## SrCu2Sb2 [P4/nmm]
DFT-PBEsol results
cell volume per atom: 22 Å³ per atom